Si(111), with one H on each top Si atom, band of the rock of CH3 bonded to Si (the highest in wavenumber of 3 such; 3 modes per cell) at the reacting site after the step Si-H* + SiMe3(NMe2) → Si-SiMe3* + HNMe2, 1.2 nm² cell
functional: PBEsol
remark: not checked against measurements; the product may have lower forms; rough, from few k-points
infrared intensity (per cell, summed over both in-plane directions): 170 km/mol

α-cristobalite SiO₂(101) surface with 4.9 single silanol groups per nm², band of the bend of OH bonded to Si (the highest in wavenumber of 3 such; one mode per cell) at the reacting site after the step O-H* + Si(nPr)(OMe)3 → O-Si(nPr)(OMe)2* + MeOH, cell area 1.6 nm²
functional: r2SCAN+rVV10
remark: not checked against measurements; the product may have lower forms
infrared intensity (per cell, field normal to the surface): 7.4 km/mol